Calculated properties

| formula | system | theory | remark | change in surface-normal dipole per cell at the TS vs. the pre-reaction surface (outward positive) [e Å] | Hirshfeld partial charge on the reacting germanium in the transition state [e] | Hirshfeld partial charge on the reacting carbon in the transition state [e] | Hirshfeld partial charge on the reacting chlorine in the transition state [e] | outward surface dipole change per cell from before to after the step, with any gas-phase product removed [e Å] |
|---|---|---|---|---|---|---|---|---|
| dimerized Si0.5Ge0.5(100)-(2×1) with all dimer atoms singly capped by hydrogen | etch step (*Ge)2(*SiH)Ge• + CH3Cl(g) → (*Ge)2(*SiH)GeCl + CH3(g) (the dangling bond taking Cl from CH3Cl), cell area 1.22 nm² | r²SCAN+rVV10 | one random arrangement of the alloy | 0.14 | 0.06 | -0.09 | -0.10 | -0.21 |